DFT results

crystal	symmetry	functional	remark	formation energy from the elements [eV/atom]
ordered W0.5Mo0.5Ge	P-6m2, hexagonal	DFT (LDA)	doubtful: it includes the strain energy of another functional's geometry	0.0